Computed values

wurtzite CoO(0001) with 5.7 bridging OH per nm² (a model of cobalt's native oxide), reaction O-H* + Ru(EtCp)2 → O-Ru(EtCp)* + EtCpH (Ru(EtCp)2 = bis(ethylcyclopentadienyl)ruthenium) at a full inhibitor layer of acetylacetone (enol) (bound by Hacac + OH* → C5H7O2* + H2O; 2.8 per nm²), 1.40 nm² cell / rev-vdW-DF2//r²SCAN+rVV10 (remark: not checked against measurements; a higher saddle may lie on the way; an unconfirmed saddle; other bonds change too; this method nearly closes the oxide's gap) / apparent activation energy relative to the separated reactants 3.30 eV / energy barrier with respect to the adsorbed state 3.99 eV / shift of the transition-state energy by the inhibitor, inhibited less uninhibited surface, each at its best site 2.27 eV